First-principles data

When Re on Si's site in beta-Si3N4 (P63/m) (net spin 0 μB at charge -3 and 1 μB at charge -4) is calculated with HISS (remark: one charge is never the lowest (negative U); an unsure charge correction; this method missed its lab check), the (3−/4−) defect level above the top of the valence band is 5.93 eV and the (3−/4−) defect level below the bottom of the conduction band is 0.69 eV.